compound, case, method, remark, ²⁷Al quadrupolar coupling constant [MHz], spin-up minus spin-down electron count in the atom's Voronoi cell [electrons]
theta-alumina, "aluminum-site hafnium complexed with aluminum-site gallium (Hf_{Al}–Ga_{Al}), charge 0, spin 1/2, on the Al site with 4 O at a mean 1.77 Å and the Al site with 6 O at a mean 1.93 Å, about C1 symmetry, nucleus: Al with 6 O at 1.83 to 2.00 Å, 3.06 Å from the atom with the most spin", r²SCAN on HSE06 geometries, this charge is never the stable one, -3.79, 0.009
AlN (aluminum nitride), "aluminum-site germanium complexed with aluminum-site germanium (Ge_{Al}–Ge_{Al}), charge -1, spin 1/2, about Cs symmetry, nucleus: Al with 4 N at 1.85 to 1.89 Å, 5.0 Å from the atom with the most spin", PBEsol on HSE06 geometries, this charge is never the stable one, 1.45, 0.003